According to DFT-LDA, NiGa2Te4 [P-42m] (remark: doubtful: it includes the strain energy of another functional's geometry) has a formation energy of -0.1 eV atom⁻¹.
According to r2SCAN meta-GGA, rock-salt titanium carbide [Fm-3m] has a formation energy of -1.0 eV atom⁻¹. In experiments on it, the formation enthalpy is -184.1 kJ/mol (NaCl type, 298 K).
At the DFT (PBE) level, La3BaP3S [P-6m2] shows a formation energy of -1.4 eV atom⁻¹.
At the PET-OMAD-S (machine-learned potential) level, Ga2B2N3P [Pmm2] (remark: doubtful: it includes the strain energy of another functional's geometry) shows a formation energy of -0.3 eV atom⁻¹.
According to DFT (PBE), Fe3CoPtNi intermetallic [P4mm] (remark: doubtful: it includes the strain energy of another functional's geometry) has a formation energy of -0.1 eV atom⁻¹.
According to DFT (PBE), YIn2BN4 [I4/mmm] (remark: doubtful: it includes the strain energy of another functional's geometry) has a formation energy of 0.1 eV atom⁻¹.
At the MACE-MPA-0 (machine-learned potential) level, Fe2CoMn intermetallic [P4/mmm] shows a formation energy of 0.0 eV atom⁻¹.
At the MACE-MPA-0 (machine-learned potential) level, tantalum pentoxide [Pbam] shows a formation energy of -3.0 eV atom⁻¹. In experiments on Ta2O5 (phase not stated), the formation enthalpy is -2100 kJ/mol (298 K).